## 4H-SiC (P63mc), B on C's site next to Si on C's site, 4H polytype, charge 0, spin 1/2, on the quasi-cubic site of C and the quasi-cubic site of C, about C1 symmetry, nucleus: Si with 3 C at 1.87 to 1.88 Å and 1 Si at 2.20 Å, 4.91 Å from the atom with the most spin
HSE results
remark: the isotropic part lacks core polarization
weakest principal silicon-29 hyperfine coupling: -24.3 MHz
²⁹Si principal hyperfine coupling constant (intermediate in magnitude): -25.6 MHz
silicon-29 hyperfine interaction along the principal axis of strongest coupling: -53.5 MHz